DFT results

## B20 RuSi, (110) plane strained biaxially by +0.75%
DFT-PBE results
E_strained − E_unstrained: 1.835 meV/atom
average in-plane normal stress (+ tensile, − compressive): 2.921 GPa

## β-Sn₃N₄, -2% strain applied along the [0001] axis
CHGNet 0.3.0 (machine-learned potential) results
E_strained − E_unstrained: 1.997 meV/atom
uniaxial stress (+ tensile, − compressive): -1.731 GPa

## Cu1 Ga1 O8 W2 (P2, monoclinic), (100) plane strained biaxially by +1.5%
DFT-PBEsol results
mean atomic volume: 11 Å^3/atom

## C2 Hf1 Si1 Ta2 (P3̄m1, trigonal), under 10 GPa
WC results
calculated band-gap energy: 0.0 eV

## Ge1 Ni3 Si1 (Cmcm, orthorhombic)
DFT-PBE results
D(E) averaged from about 0.2 eV below to about 0.2 eV above EF: 0.405 states/eV per atom

## Hf3 N6 Ti2 Zr1 (C2/m, monoclinic)
DFT (r2SCAN) results
calculated band-gap energy: 0.0 eV

## Zr3Si3N8 (R-3m), +0.5% uniaxial strain along [11-20]
DFT-PBEsol results
remark: doubtful
harmonic average of the effective mass of holes over crystal directions: 0.625 m_0

## ordered Zr₀.₅Ti₀.₅Ir₂ (F4̄3m, cubic), under 10 GPa
DFT-PBEsol results
a-axis lattice constant: 7.197 Å
density ρ: 16.18 g/cm^3
average nearest-neighbour interatomic distance: 2.688 Å
shortest Ir–X distance (X in the first shell): 2.539 Å
largest Ir–ligand distance in the first coordination shell: 2.550 Å
volume change: -3.328 %